Formula	Symmetry	Case	Theory	Remark	Formation energy [eV]
BiSbTe2	P3m1	neutral Sb-on-Te antisite (site 5 of 6), 36-atom cell, from the pure elements	r2SCAN meta-GGA	doubtful: it includes the strain energy of another functional's geometry	0.77